Calculated properties

When nickel monoaluminide (Pm-3m, cubic) (relaxed [100] tensile loading at a fixed hydrostatic pressure of −2 GPa, stress and strain measured from equilibrium at that pressure) is calculated with r2SCAN, the transverse strain perpendicular to the loading direction and to [010] at 1% tensile strain is -0.4 %, the transverse strain perpendicular to the loading direction and to [010] at 2.5% tensile strain is -1.0 %, the transverse strain perpendicular to the loading direction and to [010] at 5% tensile strain is -1.9 %, the transverse strain perpendicular to the loading direction and to [010] at 7.5% tensile strain is -2.8 %, the transverse strain perpendicular to the loading direction and to [010] at 10% tensile strain is -3.7 % and the transverse strain perpendicular to the loading direction and to [010] at 12.5% tensile strain is -4.6 %.
When an interstitial O2 molecule in amorphous Ga-Zn oxide (Ga:Zn = 1:2) is calculated with HISS (remark: a learned potential made the glass; not checked against measurements, and a related check on crystals missed), the standard deviation of the effective correlation energy (U) for sites next to voids is 0.30 eV.
We ran HSE06 on r2SCAN geometries on a Zn atom (bonded to 3 O at 1.88 to 1.98 Å) in amorphous In-Ga-Zn oxide (In:Ga:Zn = 4:1:1) (defect-free, quenched sample 7) (remark: such values missed their lab check; a learned potential made the glass) and found that its ⁶⁷Zn quadrupolar coupling constant C_Q is 46.7 MHz.
We ran rev-vdW-DF2 on the reaction Pt(CH3)3(Cp)* → Pt(CH3)3* + (Cp)* on Si-terminated PtSi(011) (axes b < a < c) precovered with 15.8 Si per nm² (1.58 nm² surface supercell) (remark: this method missed its lab check on clean surfaces' barriers; the search may have missed a lower arrangement of the layer; the clean surface's value is doubtful; DFT didn't follow the whole path; it binds differently on the clean surface) and found that its ETS(covered) − ETS(clean), both relative to the gas phase is -0.16 eV.
We ran HSE06 on r2SCAN geometries on an O atom (bonded to 2 Ga and 1 Zn; 2.57 Å from the defect) at an O vacancy (charge +2; the missing O was bonded to 1 Ga and 3 Zn; nearest metals Zn at 2.2 Å, Ga at 2.2 Å, Zn at 2.2 Å, Zn at 2.6 Å and Ga at 3.2 Å) in a-In–Ga–Zn–O with cation ratio In:Ga:Zn = 2:1:3 (remark: such values missed their lab check; a learned potential made the glass; includes a lasting rearrangement of the glass) and found that its ¹⁷O C_Q is 5.65 MHz.
When initially bare β-Si3N4(10-10), after replacing 2.3 N per nm² by 3 Br each (1.32 nm² cell) is calculated with rev-vdW-DF2//r2SCAN+rVV10 (remark: a rebuilt layer, which a real surface needn't reach), the E_vac(modified) − E_vac(unmodified), each relative to the potential deep in the slab is -0.10 eV.
We ran HSE06 on r2SCAN geometries on an O atom (bonded to 2 In and 1 Zn; 3.68 Å from the defect) at an O vacancy with one H 2.1 Å away (charge -1; as H on metal; the missing O was bonded to 2 Ga and 1 Zn; the metals nearest to the vacant site are Ga at 1.4 Å, Ga at 1.4 Å, Zn at 1.9 Å, Ga at 3.8 Å and In at 3.8 Å) in amorphous InGaZnO4 of low density (5.24 g/cm³) (remark: such values missed their lab check; a learned potential made the glass; metals trap two of the electrons, and in HSE06 such forms are almost never as stable as charge +1) and found that its ¹⁷O C_Q is 4.81 MHz.
We ran r2SCAN on O_i in zirconium disilicide (Cmcm, orthorhombic) (most favorable position, O surrounded by 1 Si and 1 Zr atoms, with respect to O in gaseous O2) (remark: not checked against measurements) and found that its dissolution energy neglecting zero-point vibrations is -1.46 eV and its E_sol (with ZPE) is -1.42 eV.
We ran PBE0-D3(BJ)/SMD//B3LYP-D4 on Hf-O bond cleavage in the Hf(OH)3-OZr(OH)3 cluster model of doped or mixed HfO2 by HF in aqueous solution (3 extra explicit H2O, [etchant] = 1 M, incoming ligand coordinates to the metal first) (remark: this method missed its lab check; the metal has fewer neighbors than in many solids, so may react far more easily than its film; the metal may hold too few waters; ωB97M-V's barriers on metals are below measured ones; forms with a further bridge, which can be much lower, were left out) and found that its Δ‡G at 25 °C (greatest increase from the reactants or any preceding local minimum) is 44.6 kJ mol⁻¹ and its log10 of the per-bond transition state theory rate in s⁻¹ at 25 °C in 1 M etchant is 5.0.
We ran HSE06 on Ge_La in hexagonal lanthanum sesquioxide (P-3m1, trigonal) (charge -2, spin 1/2, about C1 symmetry, nucleus: Ge with 2 O at 1.94 to 1.98 Å and 1 La at 3.25 Å, part of the defect and with the most spin) (remark: this charge is never the stable one; the sign means little, as η is near 1) and found that its CQ(⁷³Ge) is 47.4 MHz and its η is 0.99.
When an O atom (neighbours Ga at 1.89 Å (which has 5 O), Ga at 1.90 Å (5 O), Zn at 1.90 Å (5 O)) in a-GaZnO (Ga:Zn = 5:1) (non-defective cell, melt-quench realization 2, spectrum broadened by 1 eV, photon energies calibrated using the experimental ZnO peak) is calculated with r2SCAN with a full core hole (remark: such values missed their lab check; a learned potential made the glass), the leading-edge position of the O K-edge XAS at σ_abs = 0.25 Mb is 532.13 eV, the centroid energy of the O K-edge absorption spectrum between 528 and 548 eV is 539.24 eV, the X-ray absorption peak energy Ep (O K edge, 1st of 4 peaks) is 534.3 eV, the O K-edge photoabsorption peak location (no. 2 of 4) is 537.1 eV, the E_peak (O K-edge absorption, peak 3 of 4) is 541.3 eV and the O K-edge XAS peak position (4th of 4 peaks) is 545.4 eV.
We ran CCSD(T) with measured sublimation enthalpies and rev-vdW-DF2's formation energy of the solid on the reaction Ni(dmap)2(g) + 4 SiH3Cl(g) → NiSi2(s) + Hdmap(g) + CH3N(CH3)CH2C(CH3)O(g) + 2 SiH2Cl2(g) + 4 H2(g) (Hdmap: 1-dimethylamino-2-propanol, dmap: 1-dimethylamino-2-propoxide) and found that its reaction enthalpy at 298 K is -1.09 eV.
We ran r2SCAN on HSE06 geometries on the (S_P + N_P) complex in zincblende gallium monophosphide (F-43m, cubic) (charge 0, spin 1/2, about Cs symmetry, nucleus: P with 4 Ga at 2.35 to 2.43 Å, 2.43 Å from the atom with the most spin, mean of 2 alike) (remark: this charge is never the stable one; the isotropic part lacks core polarization) and found that its isotropic ³¹P hyperfine coupling constant is 102 MHz and its axial hyperfine parameter b of phosphorus-31 (with A∥ = a + 2b) is 10.8 MHz.
When Hg_Al in sapphire (aluminum(III) oxide) (μ_tot(q = +2) = 1 μB, μ_tot(q = +1) = 2 μB) is calculated with HSE06 (remark: such values missed their lab check), the PL FWHM (0 K, electron capture, initial charge +2) is 0.68 eV.
When interstitial hydrogen in amorphous indium aluminum oxide (In:Al = 2:1) (averaged over sites) is calculated with HISS (remark: a learned potential made the glass; not checked against measurements; some of its traps are shallow in r2SCAN, and may ionise in a larger cell), the trap depth Ec − Et (+/-) is -0.24 eV and the EC − ε(+1/-1) after any downhill hop in each charge state is -0.24 eV.
We ran r2SCAN on CsCl-type IrAl(110) with 15.8 O/nm² at its interface with another CsCl-type IrAl(110) (written bottom/top, parallel close-packed rows) (remark: this method missed its lab check; an idealized interface; the parted faces rebuild; it has moments that may be an artifact; a lower structure may exist) and found that its work of separation at the weakest cut is 1.57 J m-2.